formula  symmetry  case  theory  remark  theoretical band gap [eV]  measured
Cu$_{13}$Pd$_{2}$  P-1, No. 2  -  BEEF-vdW  -  0.00  -
ordered Ga$_{0.5}$Sc$_{0.5}$N  P-3m1, No. 164  -  r²SCAN+rVV10  -  2.36  -
H$_{6}$SeSBr$_{2}$  R3m, No. 160  -0.5% biaxial strain in the (0001) plane  TASK  -  5.60  -
V$_{2}$Ta  Fd-3m, No. 227  on the lattice of TaMo2  HSE06 hybrid DFT  -  0.00  unstrained V2Ta (C-15, Fd-3m): band gap 0 eV (a metal, no gap)
Al$_{2}$CO  R-3m, No. 166  -  MGGAC  -  1.64  -
α-CO  P2$_{1}$3, No. 198  -3.6% uniaxial strain along [001]  DFT-LDA  doubtful: the cells may differ in a second way, such as a distortion that only some of them made, so their differences needn't come from the stated change  5.61  -
HgLi$_{2}$GeS$_{2}$Se$_{2}$  Fmm2, No. 42  +2% biaxial strain in the (001) plane  HSE06 hybrid DFT  -  2.01  -
MgPb4SSe4  I4/m  at 3 GPa  HSE06 hybrid DFT  -  1.19  -
MgAuY$_{2}$  Fm-3m, No. 225  -2% biaxial strain in the (111) plane  SCAN  -  0.00  -
Li5PO5  C2/m  -  r²SCANh  -  5.32  -
CuGeSiP$_{3}$  P1, No. 1  Cm order with 71% unlike pairs  HSE06 hybrid DFT  doubtful  0.42  -
PtSn$_{2}$ZrSe$_{8}$  P2/m, No. 10  at 3 GPa  HSE12  -  0.79  -